First-principles data

* trigonal gold chromium oxide Au2CrO2 in P-3m1, (0001) biaxial strain, ε = -0.5%: AM05 calculated band gap 0.00 eV
* hexagonal lead zinc selenide PbZnSe2 in P63mc: WC calculated band gap 0.90 eV